Compound; Symmetry; System; Theory; Remark; Result
rhombohedral Mo₇La₇O₃₀; R3̄, rhombohedral; (112̄0) slab, outermost layer O, subsurface O and La, from the bulk band edges; hybrid DFT (HSE06); -; electron affinity 3.8 eV
orthorhombic Bi₃B₅O₁₂; Pnma, orthorhombic; hydrogen interstitial (Hᵢ), in the growth limit that most favours this defect; r2SCAN+rVV10 with HSE06 band edges; -; "formation energy at the VBM for charge state +1 -1.88 eV; formation energy at the VBM for charge state -1 4.31 eV"
hexagonal HfB₂; -; dilute Al solute; DFT (r2SCAN); "it replaces Hf; with a chemical potential of -3.21 eV for the replaced atom"; solution energy referenced to the solute's elemental chemical potential 0.38 eV
triclinic C₁₄H₁₈Cu₂N₂O₁₄; P1̄, triclinic; (010) slab, outermost layer half a layer of H, subsurface HO (out of HO₂N), CuO (out of CuCHO), O, HO, O (out of HO) and 2 C, from the bulk band edges; hybrid DFT (HSE06); -; electron affinity 3.9 eV
monoclinic GeVO₂; C2/m, monoclinic; -; r2SCAN+U; -; net magnetization 0.0 μB/atom
α-IrV; Cmmm, orthorhombic; Ir and V on each other's sites, charge: 0; DFT (r2SCAN); -; energy cost of swapping two nearby atoms 1.92 eV
m-ZrO₂; -; silicon–titanium complex (Si_{Zr}–Ti_{Zr}); PBE0; "the host may rearrange around Si_Zr–Ti_Zr(+2); the host may rearrange around Si_Zr–Ti_Zr(+3)"; trap level Et − Ev (3+/2+) 0.69 eV
orthorhombic CaSe₂O₅; Pbca, orthorhombic; missing oxygen atom (v_{O}), on the 8c site with fractional coordinates (0.24, 0.13, 0.77); DD-RSH-CAM; -; "trap level Et − Ev (2+/+) 2.48 eV; trap depth Ec − Et (2+/+) 4.11 eV; trap level Et − Ev (+/0) 2.59 eV; trap depth Ec − Et (+/0) 4.00 eV"